DFT results

When a (0001)-oriented 9R Cu surface (t_film = 12.4 Å) is calculated with OFR2 (remark: doubtful: it includes the strain energy of another functional's geometry), the specific surface energy is 1.56 J/m². Measurements on Cu (Fm-3m) find a mean surface energy of 1.65 J/m² (solid-vapor).

We ran r2SCAN meta-GGA on tetragonal Y-Sc-Rh-Pt compound YScRhPt in P4mm, no. 99 and found that its unit-cell edge length a is 3.344 Å and its c-axis lattice parameter is 6.728 Å.

We ran N12 on ZrHfO4 in I41/a and found that its cell volume per atom is 10.9 Å³/atom.

We ran DFT (PBEsol) on orthorhombic scandium manganese palladium germanide (Sc3Mn2PdGe3) in Amm2, no. 38 (remark: not the ground state) and found that its bulk modulus B0 is 112 GPa.